Relaxed structures from a DFT study of the reaction O-H* + BMe3 → O-BMe2* + CH4 (first ligand exchange) on hydroxylated α-Al2O3(0001), with 15.3 bridging OH per nm²

They can include metastable forms, forms that only their symmetry keeps from distorting, and reference structures, such as a clean host or a free molecule. Many lattices were held, and may come from another functional. Learned potentials proposed many of the starting structures, and made any amorphous part.

A slab (49 Al, 1 B, 2 C, 26 H and 84 O atoms), relaxed in r2SCAN+rVV10 with the first 35 atoms held:
162
Lattice="12.5758 0 0 -6.2879 10.891 0 0 0 22.5" pbc="T T F"
Al 0.001 0 6
Al 8.085 1.556 6
Al 3.594 3.112 6
Al -0.897 4.668 6
Al 7.187 6.224 6
Al 2.696 7.78 6
Al -1.796 9.335 6
O 11.002 0.59 6.137
O 1.299 1.069 6.137
O 3.871 1.453 6.137
O 6.511 2.146 6.137
O 9.383 2.625 6.137
O -0.621 3.009 6.137
O 2.019 3.702 6.137
O 4.892 4.181 6.137
O 7.464 4.565 6.137
O -2.472 5.258 6.137
O 0.401 5.737 6.137
O 2.972 6.121 6.137
O 5.612 6.814 6.137
O -4.091 7.293 6.137
O -1.519 7.677 6.137
O 1.121 8.369 6.137
O 3.994 8.848 6.137
O 6.565 9.233 6.137
O -3.37 9.925 6.137
O -0.498 10.404 6.137
O 2.074 10.789 6.137
Al 5.391 1.038 7.002
Al 0.899 2.594 7.002
Al 8.984 4.149 7.002
Al 4.492 5.705 7.002
Al 0.001 7.261 7.002
Al -4.491 8.817 7.002
Al 3.594 10.373 7.002
Al 2.695 0.519 7.281
Al 10.78 2.074 7.279
Al 6.289 3.63 7.278
Al 1.798 5.186 7.279
Al -2.695 6.743 7.277
Al 5.39 8.299 7.28
Al 0.9 9.855 7.277
O 4.276 0.068 8.278
O 6.787 0.559 8.274
O 9.599 0.932 8.275
O -0.214 1.624 8.279
O 2.295 2.121 8.288
O 5.108 2.491 8.281
O 7.87 3.178 8.277
O 10.382 3.67 8.275
O 0.621 4.043 8.284
O 3.376 4.729 8.284
O 5.886 5.222 8.28
O 8.698 5.598 8.274
O -1.114 6.289 8.275
O 1.399 6.779 8.275
O 4.205 7.15 8.279
O 6.97 7.845 8.276
O -3.093 8.338 8.273
O -0.283 8.711 8.274
O 2.479 9.403 8.272
O 4.991 9.895 8.274
O -4.773 10.268 8.276
Al 8.087 1.553 9.148
Al -0.897 4.666 9.144
Al 7.185 6.222 9.145
Al 2.693 7.782 9.147
Al -1.795 9.333 9.146
Al 0 0 9.153
Al 3.6 3.111 9.157
Al 5.391 1.037 9.607
Al 0.898 2.594 9.616
Al 8.978 4.147 9.603
Al 4.485 5.706 9.611
Al 0 7.263 9.602
Al -4.496 8.818 9.604
Al 3.593 10.371 9.607
O 8.305 7.185 10.449
O 1.313 8.252 10.448
O 3.805 8.735 10.445
O 8.362 0.121 10.455
O 11.186 0.477 10.462
O 1.109 0.961 10.461
O 3.864 1.677 10.454
O 6.702 2.036 10.453
O 9.197 2.52 10.461
O -0.623 3.232 10.463
O 2.206 3.604 10.515
O 4.685 4.084 10.491
O 7.461 4.79 10.457
O -2.293 5.145 10.458
O 0.201 5.627 10.454
O 2.964 6.312 10.473
O 5.8 6.698 10.46
O -1.517 7.9 10.456
O 6.562 9.458 10.453
O -3.181 9.808 10.457
O -0.68 10.297 10.461
Al 2.692 0.504 11.375
Al 10.778 2.067 11.384
Al 6.293 3.638 11.376
Al 1.764 5.192 11.389
Al -2.692 6.744 11.376
Al 5.392 8.3 11.394
Al 0.914 9.842 11.377
Al 12.548 0.009 11.73
Al 8.06 1.577 11.715
Al 3.582 3.107 11.735
Al -0.942 4.683 11.705
Al 7.181 6.255 11.707
Al 2.706 7.782 11.711
Al -1.809 9.353 11.712
O 5.149 2.635 12.515
O 1.538 6.66 12.548
O -4.766 10.418 12.548
O 6.949 0.434 12.608
H 4.826 0.594 12.628
O 9.6 1.104 12.56
O -0.427 1.537 12.626
O 2.431 1.969 12.58
H 0.333 2.145 12.649
O 7.655 3.105 12.62
O 10.522 3.551 12.604
O 0.591 4.233 12.59
O 6.032 5.14 12.599
O 8.713 5.767 12.557
O -1.321 6.211 12.615
H -0.572 6.834 12.611
O 4.24 7.377 12.583
O 6.788 7.774 12.599
O -2.935 8.222 12.599
H 7.534 8.398 12.619
O -0.27 8.874 12.561
O 2.279 9.302 12.607
O 5.115 9.777 12.578
H 3.048 9.899 12.646
O -2.217 10.872 12.618
H 8.415 3.713 12.65
H 4.502 6.448 12.661
O 3.163 4.55 12.819
H 7.369 0.14 13.422
H 2.755 1.674 13.433
H 5.393 2.767 13.429
H -1.647 3.261 13.426
H 6.408 4.866 13.44
H -2.536 7.933 13.425
H 5.366 9.408 13.429
H 9.772 1.349 13.47
H 0.652 4.601 13.473
H 8.868 6.044 13.461
H 1.783 6.527 13.465
H -0.108 9.156 13.462
H -4.588 10.608 13.469
B 3.306 4.599 14.162
H 3.149 6.843 14.61
H 3.958 2.404 14.679
C 3.863 3.415 15.079
C 2.91 5.87 15.051
H 1.837 5.856 15.305
H 4.859 3.707 15.448
H 3.253 3.353 15.989
H 3.416 5.824 16.02

A slab (49 Al, 1 B, 2 C, 26 H and 84 O atoms), relaxed in r2SCAN+rVV10 with the first 35 atoms held:
162
Lattice="12.5758 0 0 -6.2879 10.891 0 0 0 22.5" pbc="T T F"
Al 0.001 0 6
Al 8.085 1.556 6
Al 3.594 3.112 6
Al -0.897 4.668 6
Al 7.187 6.224 6
Al 2.696 7.78 6
Al -1.796 9.335 6
O 11.002 0.59 6.137
O 1.299 1.069 6.137
O 3.871 1.453 6.137
O 6.511 2.146 6.137
O 9.383 2.625 6.137
O -0.621 3.009 6.137
O 2.019 3.702 6.137
O 4.892 4.181 6.137
O 7.464 4.565 6.137
O -2.472 5.258 6.137
O 0.401 5.737 6.137
O 2.972 6.121 6.137
O 5.612 6.814 6.137
O -4.091 7.293 6.137
O -1.519 7.677 6.137
O 1.121 8.369 6.137
O 3.994 8.848 6.137
O 6.565 9.233 6.137
O -3.37 9.925 6.137
O -0.498 10.404 6.137
O 2.074 10.788 6.137
Al 5.39 1.038 7.002
Al 0.899 2.594 7.002
Al 8.984 4.149 7.002
Al 4.492 5.705 7.002
Al 0.001 7.261 7.002
Al -4.49 8.817 7.002
Al 3.594 10.373 7.002
Al 2.696 0.52 7.278
Al 10.78 2.074 7.278
Al 6.289 3.632 7.278
Al 1.798 5.188 7.28
Al -2.694 6.742 7.279
Al 5.39 8.298 7.28
Al 0.899 9.854 7.278
O 4.277 0.066 8.278
O 6.787 0.56 8.275
O 9.6 0.932 8.275
O -0.214 1.623 8.277
O 2.297 2.115 8.274
O 5.107 2.488 8.276
O 7.869 3.178 8.277
O 10.38 3.671 8.273
O 0.617 4.046 8.277
O 3.376 4.738 8.283
O 5.888 5.226 8.273
O 8.7 5.6 8.276
O -1.111 6.29 8.281
O 1.399 6.783 8.282
O 4.203 7.152 8.286
O 6.971 7.847 8.276
O -3.092 8.338 8.276
O -0.28 8.711 8.279
O 2.477 9.401 8.282
O 4.991 9.894 8.276
O -4.773 10.267 8.276
Al 0.002 0 9.148
Al 8.088 1.556 9.147
Al 3.595 3.111 9.148
Al -0.897 4.664 9.147
Al 7.184 6.221 9.146
Al -1.793 9.334 9.147
Al 2.692 7.781 9.161
Al 5.39 1.038 9.605
Al 0.899 2.594 9.606
Al 8.981 4.151 9.604
Al 4.483 5.707 9.613
Al 0.001 7.26 9.61
Al -4.492 8.819 9.604
Al 3.592 10.372 9.606
O -0.625 3.235 10.448
O 8.36 0.128 10.451
O 11.187 0.479 10.461
O 1.113 0.964 10.46
O 3.872 1.674 10.458
O 6.696 2.035 10.462
O 9.198 2.523 10.46
O 2.211 3.585 10.457
O 4.708 4.075 10.459
O 7.463 4.789 10.457
O -2.285 5.146 10.457
O 0.223 5.641 10.478
O 2.95 6.342 10.493
O 5.804 6.7 10.452
O 8.298 7.187 10.456
O -1.519 7.902 10.461
O 1.302 8.247 10.484
O 3.807 8.738 10.456
O 6.566 9.46 10.455
O -3.183 9.813 10.461
O -0.681 10.298 10.462
Al 2.697 0.516 11.382
Al 10.783 2.077 11.378
Al 6.292 3.63 11.381
Al 1.803 5.168 11.406
Al -2.701 6.741 11.373
Al 5.401 8.3 11.375
Al 0.904 9.856 11.375
Al 12.555 0.021 11.717
Al 8.063 1.579 11.713
Al 3.579 3.124 11.711
Al -0.917 4.692 11.709
Al 7.163 6.243 11.713
Al 2.69 7.798 11.742
Al -1.817 9.354 11.712
O 0.631 4.21 12.524
O 4.257 7.316 12.517
O 6.941 0.443 12.604
H 4.824 0.603 12.642
O 9.606 1.106 12.558
O -0.421 1.546 12.618
O 2.451 1.995 12.603
H 0.337 2.157 12.63
O 5.119 2.652 12.56
O 7.664 3.099 12.621
O -2.034 3.56 12.605
H 8.419 3.715 12.641
O 3.172 4.637 12.616
O 6.044 5.109 12.607
H 3.913 5.267 12.646
O 8.705 5.765 12.555
O -1.333 6.217 12.607
H -0.612 6.869 12.625
O 6.773 7.768 12.616
O -2.947 8.224 12.597
H 7.53 8.379 12.64
O -0.277 8.878 12.583
O 2.283 9.352 12.58
O 5.14 9.781 12.594
H 3.036 9.969 12.602
O -4.766 10.436 12.559
O -2.215 10.873 12.622
O 1.637 6.696 12.783
H 7.36 0.156 13.422
H 2.849 1.709 13.43
H -1.629 3.267 13.427
H 0.824 4.394 13.444
H 6.455 4.816 13.425
H 4.456 7.423 13.446
H -2.564 7.942 13.432
H 5.505 9.484 13.432
H 9.772 1.365 13.466
H 5.28 2.921 13.465
H 8.875 6.024 13.462
H -0.159 9.234 13.466
H -4.602 10.691 13.467
B 1.637 6.713 14.143
H 3.163 8.407 14.546
H -0.245 5.509 14.628
C 0.744 5.732 15.035
C 2.506 7.696 15.042
H 1.282 4.782 15.19
H 1.822 8.285 15.669
H 3.081 7.093 15.759
H 0.61 6.138 16.042

A slab (49 Al, 1 B, 2 C, 26 H and 84 O atoms), relaxed in r2SCAN+rVV10 with the first 35 atoms held:
162
Lattice="12.5758 0 0 -6.2879 10.891 0 0 0 22.5" pbc="T T F"
Al 0.001 0 6
Al 8.085 1.556 6
Al 3.594 3.112 6
Al -0.897 4.668 6
Al 7.187 6.224 6
Al 2.696 7.78 6
Al -1.796 9.335 6
O 11.002 0.59 6.137
O 1.299 1.069 6.137
O 3.871 1.453 6.137
O 6.511 2.146 6.137
O 9.383 2.625 6.137
O -0.621 3.009 6.137
O 2.019 3.702 6.137
O 4.892 4.181 6.137
O 7.464 4.565 6.137
O -2.472 5.258 6.137
O 0.401 5.737 6.137
O 2.972 6.121 6.137
O 5.612 6.814 6.137
O -4.091 7.293 6.137
O -1.519 7.677 6.137
O 1.121 8.369 6.137
O 3.994 8.848 6.137
O 6.565 9.233 6.137
O -3.37 9.925 6.137
O -0.498 10.404 6.137
O 2.074 10.789 6.137
Al 5.391 1.038 7.002
Al 0.899 2.594 7.002
Al 8.984 4.149 7.002
Al 4.492 5.705 7.002
Al 0.001 7.261 7.002
Al -4.491 8.817 7.002
Al 3.594 10.373 7.002
Al 2.696 0.519 7.278
Al 10.78 2.075 7.277
Al 6.288 3.631 7.278
Al 1.798 5.187 7.28
Al -2.695 6.742 7.278
Al 5.39 8.298 7.28
Al 0.899 9.855 7.278
O 4.277 0.066 8.278
O 6.788 0.559 8.276
O 9.599 0.932 8.276
O -0.214 1.623 8.277
O 2.297 2.115 8.274
O 5.107 2.487 8.276
O 7.869 3.178 8.278
O 10.381 3.67 8.273
O 0.617 4.046 8.278
O 3.376 4.737 8.284
O 5.888 5.225 8.272
O 8.699 5.599 8.275
O -1.111 6.289 8.281
O 1.399 6.784 8.282
O 4.203 7.152 8.286
O 6.971 7.847 8.275
O -3.092 8.338 8.274
O -0.28 8.711 8.279
O 2.476 9.402 8.281
O 4.991 9.895 8.275
O -4.773 10.267 8.275
Al 0.002 0 9.148
Al 8.087 1.555 9.148
Al 3.595 3.11 9.149
Al -0.898 4.664 9.146
Al 7.184 6.221 9.145
Al -1.793 9.333 9.146
Al 2.692 7.783 9.161
Al 5.39 1.038 9.606
Al 0.899 2.594 9.606
Al 8.98 4.15 9.604
Al 4.482 5.707 9.614
Al 0.001 7.26 9.61
Al -4.492 8.819 9.603
Al 3.592 10.374 9.606
O 5.803 6.699 10.45
O 8.36 0.125 10.455
O 11.188 0.479 10.461
O 1.113 0.964 10.46
O 3.872 1.674 10.458
O 6.697 2.034 10.463
O 9.198 2.521 10.461
O -0.624 3.236 10.452
O 2.209 3.584 10.46
O 4.707 4.075 10.46
O 7.462 4.788 10.457
O -2.286 5.145 10.455
O 0.223 5.639 10.478
O 2.949 6.341 10.492
O 8.297 7.187 10.453
O -1.519 7.903 10.458
O 1.302 8.247 10.487
O 3.805 8.74 10.454
O 6.566 9.46 10.453
O -3.183 9.813 10.459
O -0.681 10.298 10.463
Al 2.697 0.515 11.382
Al 10.783 2.077 11.38
Al 6.291 3.63 11.382
Al 1.801 5.168 11.404
Al -2.702 6.741 11.369
Al 5.4 8.301 11.37
Al 0.905 9.854 11.38
Al 12.555 0.022 11.717
Al 8.064 1.578 11.715
Al 3.578 3.125 11.713
Al -0.918 4.691 11.708
Al 7.161 6.243 11.712
Al 2.69 7.793 11.742
Al -1.817 9.354 11.711
O 0.63 4.215 12.539
O 4.259 7.317 12.509
O 6.944 0.441 12.607
H 4.821 0.605 12.642
O 9.607 1.105 12.559
O -0.421 1.546 12.619
O 2.45 1.995 12.601
H 0.337 2.158 12.635
O 5.118 2.651 12.561
O 7.664 3.099 12.622
O -2.035 3.561 12.605
H 8.418 3.715 12.641
O 3.169 4.639 12.617
O 6.043 5.108 12.606
H 3.909 5.27 12.65
O 8.704 5.765 12.552
O -1.337 6.219 12.594
H -0.613 6.866 12.622
O 6.773 7.769 12.612
O -2.948 8.225 12.594
H 7.532 8.378 12.635
O -0.278 8.88 12.584
O 2.285 9.341 12.597
O 5.14 9.781 12.594
H 3.04 9.956 12.613
O -4.766 10.436 12.557
O -2.216 10.873 12.622
O 1.624 6.697 12.779
H 7.36 0.159 13.427
H 2.841 1.711 13.431
H -1.633 3.267 13.428
H 6.453 4.817 13.426
H 4.45 7.454 13.436
H -2.566 7.941 13.429
H 5.513 9.48 13.428
H 9.776 1.359 13.467
H 5.28 2.918 13.466
H 0.821 4.423 13.454
H 8.877 6.021 13.459
H -0.168 9.237 13.467
H -4.599 10.684 13.467
B 1.626 6.681 14.139
H -0.313 5.458 14.544
H 3.096 8.348 14.633
C 0.527 5.951 15.033
C 2.735 7.398 15.033
H 3.589 6.709 15.122
H 1.019 5.255 15.727
H 0.093 6.719 15.688
H 2.387 7.566 16.056
